Calculated properties

At the optB88-vdW level, a (11-20) film of ScInAl (about 14 Å thick) shows a near-Fermi-level density of states (DOS, window half-width ≈ 0.2 eV) of 0.523 states/eV per atom. According to r2SCAN, intermetallic NiTi(010) in Pnma (slab thickness = 4.1 Å) has a near-Fermi-level density of states (DOS, window half-width ≈ 0.2 eV) of 0.992 states/eV per atom.